Calculated properties

GGA-PBEsol predicts that LiTaS3 (Pnma) has a formation energy of -0.96 eV per atom.
r2SCAN+rVV10 predicts that LiHgSeH (R-3m) (remark: doubtful: it includes the strain energy of another functional's geometry) has a formation energy of -0.35 eV per atom.
HSE predicts that AlGeSb (P-3m1, No. 164) (remark: doubtful: it includes the strain energy of another functional's geometry) has a formation energy of -0.04 eV per atom.
MACE-MPA-0 (machine-learned potential) gives Fe8Rh3Pd2Ni3 (Amm2, No. 38) a formation energy of -0.01 eV per atom.
r²SCAN predicts that Mg2ZnHg4Te7 (R3m) has a formation energy of -0.48 eV per atom.
optPBE-vdW gives EuCu (P63/mmc, No. 194) a formation energy of -0.18 eV per atom.
SevenNet-l3i5 (machine-learned potential) gives Ta2Ni2Au (P4/mbm) a formation energy of -0.32 eV per atom.
PET-OMat-S (machine-learned potential) predicts that CaPdAgPb2 (I-4m2, No. 119) has a formation energy of -0.21 eV per atom.
GGA-PBEsol gives FeRuGa (P1) a formation energy of -0.07 eV per atom.
GGA-PBEsol predicts that Ni9GeSb2 (P4/mmm, No. 123) has a formation energy of -0.22 eV per atom.
GGA-PBEsol predicts that Pd3Pt3Ge8 (Pm, No. 6) (Pm atomic arrangement with 50% mixed pairs) has a formation energy of -0.37 eV per atom.
BLYP gives CrFe3 (P4/mmm) (remark: doubtful) a formation energy of 0.07 eV per atom.
PET-MAD-S 1.6+D3(BJ) (machine-learned potential) gives CCl2F2 (dichlorodifluoromethane) (Fdd2, No. 43) a formation energy of -1.15 eV per atom.
r2SCAN+rVV10 gives Ta2TiSiC4 (P3m1, No. 156) (remark: doubtful: it includes the strain energy of another functional's geometry) a formation energy of -0.16 eV per atom.
r2SCAN-L predicts that Ti6CoCu (I4/mmm, No. 139) (remark: doubtful: it includes the strain energy of another functional's geometry) has a formation energy of -0.10 eV per atom.
r²SCAN gives Ba3Lu2S6 (I4/mmm, No. 139) a formation energy of -2.36 eV per atom.
PET-OMat-S (machine-learned potential) gives La2Ru2GaSi (P4mm, No. 99) a formation energy of -0.64 eV per atom.
r²SCAN gives Tl2Cu3Se4 (Fmmm, No. 69) (remark: doubtful: it includes the strain energy of another functional's geometry) a formation energy of -0.17 eV per atom.
r²SCAN predicts that YHfFe2CGe2 (Cm) has a formation energy of -0.46 eV per atom.
r²SCAN predicts that LaPdGeN (P4/nmm, No. 129) has a formation energy of -1.07 eV per atom.
HSE gives Cu7In (Fm-3m, No. 225) a formation energy of 0.00 eV per atom.
WC gives Ni6Ga2In (C2/m) (remark: doubtful: it includes the strain energy of another functional's geometry) a formation energy of -0.14 eV per atom.
MACE-MPA-0 (machine-learned potential) gives Ba2CdSeO6 (Fm-3m, No. 225) a formation energy of -1.84 eV per atom.
HSE gives MnNiTe2O8 (P-3m1) (remark: doubtful: the run may have ended in a false, metastable or unconverged electronic or spin state) a formation energy of -0.81 eV per atom.
SevenNet-0 (machine-learned potential) gives Cu2TiSeTe2 (Cmc21, No. 36) a formation energy of -0.44 eV per atom.
LDA predicts that LaPd4Zn (P-6m2, No. 187) (remark: doubtful: it includes the strain energy of another functional's geometry) has a formation energy of -0.61 eV per atom.
BLYP gives Rb2NbO3F (I4mm, No. 107) (remark: doubtful: it includes the strain energy of another functional's geometry) a formation energy of -2.63 eV per atom.
GGA-PBEsol gives K2PdH3Cl (Amm2, No. 38) a formation energy of -0.63 eV per atom.
HSE predicts that ReSTe (Cm, No. 8) (remark: doubtful: it includes the strain energy of another functional's geometry) has a formation energy of -0.20 eV per atom.
RPA@r2SCAN predicts that RbBeP (P63/mmc, No. 194) has a formation energy of -0.54 eV per atom.
HSE gives V4WCr3N4 (Amm2, No. 38) a formation energy of -0.51 eV per atom.
r²SCAN gives Li2Tl2SiS6 (Cc) a formation energy of -0.80 eV per atom.